La4Ti3O12 in R-3 (+1.5% biaxial strain in the (0001) plane) was studied in DFT-PBEsol, where its ΔE vs. the undeformed cell equals 5.678 meV/atom and its avg. in-plane stress (+ = tension) equals 4.963 GPa.

4H-SiC (sheared by +4.5% between the [0001] and [1-100] axes) was studied in DFT-PBEsol, where its ΔE vs. the undeformed cell equals 10.22 meV/atom and its τ_shear equals 6.967 GPa.

Within DFT (r2SCAN), calcium magnesium sulfide (CaMgS2) in P4/mmm ((001) biaxial strain, ε∥ = +3.6%, ε⊥ = 0) is found to have a ΔE vs. the undeformed cell of 25.07 meV/atom and an avg. in-plane stress (+ = tension) of 4.991 GPa.

Within PET-OMat-S (machine-learned potential), cobalt aluminum germanide (Co2AlGe2) in P-3m1 (+2% (0001) biaxial strain) is found to have a ΔE vs. the undeformed cell of 7.812 meV/atom and an avg. in-plane stress (+ = tension) of 4.357 GPa.

Within r2SCAN+rVV10, scandium zirconium tantalum oxide (ScZrTaO6) in P4_2nm (-1.2% (001) biaxial strain) is found to have a ΔE vs. the undeformed cell of 4.098 meV/atom and an avg. in-plane stress (+ = tension) of -4.580 GPa.

Within DFT (r2SCAN), Fr2AsCl5 in I4mm ((001) biaxial strain, ε∥ = +1.5%, ε⊥ = 0) is found to have a ΔE vs. the undeformed cell of 1.085 meV/atom and an avg. in-plane stress (+ = tension) of 0.306 GPa.

chalcopyrite AgGaS2 in I-42d (-0.75% uniaxial strain along [001]) was studied in WC, where its ΔE vs. the undeformed cell equals 0.109 meV/atom and its σ (uniaxial, tension positive) equals -0.212 GPa.

Within vdW-DF2, hexagonal ZnS ((10-10) biaxial strain, ε∥ = +2%, ε⊥ = 0) is found to have a ΔE vs. the undeformed cell of 6.848 meV/atom and an avg. in-plane stress (+ = tension) of 2.562 GPa.